Simulation summary

formula & symmetry & system & functional & E$_{vac}$ − E$_{VBM}$ [eV] \\
\hline
monoclinic Sr$_3$Si$_2$As$_4$ & C2/c & (0 0 1) surface plane, 6.2-Å-thick slab & DFT (LDA) & 4.2 \\
Y4N2Te3 & C2/m & (010) surface, 4.0 Å film & HLE16 & 6.6 \\
SrSiAs$_2$ & - & (110) film, around 10 Å in thickness, indices relative to the ordered structure's axes & HSE12 & 4.7 \\
monoclinic Pt$_3$S$_2$Se$_2$Te$_2$ & Cm & (0 1 0) surface plane, 3.8-Å-thick slab & DFT-r2SCAN & 5.4 \\